transition-state theory on r2SCAN+rVV10 (no better than guessing on published processes) predicts that the initial uptake of tetrakis(dimethylamido)hafnium after the inhibitor butanethiol (100 Pa; a full layer wherever it stays) on bare Pt(111) vs. a-HfO2 (6.7 OH/nm²) (gas-phase precursor at a pressure of 10 Pa) (remark: this method missed its lab check on sticking probabilities; first steps on ideal surfaces, not a film's selectivity; one patch of a glass that a learned potential made; the limits are for a further step that takes 1 s or no time; this approach missed its lab check on selectivity; uptake on HfO2 may be too low; uptake on Pt(111) is rough) has a log10 uptake-rate ratio, Pt(111) over HfO2, at 150 °C (lower bound) of -32.2, a log10 uptake-rate ratio, Pt(111) over HfO2, at 250 °C (lower bound) of -28.0, an orders of magnitude by which uptake on Pt(111) is faster than on HfO2 at 150 °C, upper limit of -27.8 and an orders of magnitude by which uptake on Pt(111) is faster than on HfO2 at 250 °C, upper limit of -22.3.